Simulation summary

r²SCAN+rVV10 predicts that InS [#160] has a mean electron mass of 0.19 electron masses. Measurements on InS (orthorhombic, Pnnm) find an electron mass of 0.4 m_e.

r²SCAN gives MgPdPt₂ [#123] a plasma frequency of 6.14 eV, a rms Fermi velocity of 4.69 ×10⁵ m/s, a resistivity times mean free path of 6.67 ×10⁻¹⁶ Ω m², a lowest plasma frequency of 5.87 eV, a highest plasma frequency of 6.27 eV and a resistivity times mean free path along best axis of 6.66 ×10⁻¹⁶ Ω m².